According to rev-vdW-DF2, the band of the Si-O stretch of OH bonded to Al and Si (one mode per cell) at the reacting site before the step Al-O-H* + HfCl4 → Al-O-HfCl3* + HCl (earlier: AlMe3 monomer binds at O-H and loses Me as CH4, then H2O replaces the grafted group's Me with OH, releasing CH4 (twice)) on α-cristobalite SiO2(101) with a single-silanol density of 4.9 nm⁻² (cell covering 1.6 square nanometres) has an average length of the bonds undergoing the stretching vibration of 1.705 Å.